Simulation summary

Li substituting for Mg in MgCo2B2 (I4/mmm) (1 in 5) was studied in r²SCAN, where its DOS within ~0.4 eV of EF equals 0.416 states/eV per atom.
Within HSE06, the neutral Te self-interstitial (Te_i) in Y6Sb2As3Te (P-1) (36-atom host supercell) is found to have a DOS within ~0.4 eV of EF of 0.195 states/eV per atom.